With HSE06, we obtain for the Li–C complex (Li_Al–C_N) in wurtzite aluminium nitride (space group P63mc, no. 186) (charge -2, spin 1/2, about C3v symmetry, nucleus: N with 3 Al at 1.82 to 1.83 Å and 1 Li at 1.99 Å, 3.33 Å from the atom with the most spin, mean of 3 alike) a net p spin on the atom (in its PAW sphere) of 0.012 electrons.
With HSE06, we obtain for Cr on Ti's site in anatase TiO2 (space group I41/amd) (charge +2, spin 1, about Cs symmetry, nucleus: O with 1 Cr at 2.01 Å and 2 Ti at 2.13 to 2.24 Å, 2.01 Å from the atom with the most spin) (remark: a lower, rearranged state exists; the ground state is unsure) a net p spin on the atom (in its PAW sphere) of 0.702 electrons.
With HSE06, we obtain for the O–Si complex (O_i–Si_La) in A-type lanthanum sesquioxide (charge 0, spin 1/2, about C1 symmetry, nucleus: O with 1 Si at 1.65 Å and 3 La at 2.59 to 3.15 Å, part of the defect, 2.2 Å from the atom with the most spin) (remark: this charge is never the stable one) a net p spin on the atom (in its PAW sphere) of 0.347 electrons.
Calculations on a substitutional Te impurity at the O site (Te_O) in baddeleyite (zirconium(IV) oxide) (charge +1, spin 1/2, on the O site with 3 Zr at a mean 2.09 Å, about C1 symmetry, nucleus: O with 3 Zr at 2.05 to 2.31 Å, 2.64 Å from the atom with the most spin) with HSE06 (remark: this charge is never the stable one) yield a net p spin on the atom (in its PAW sphere) of 0.074 electrons.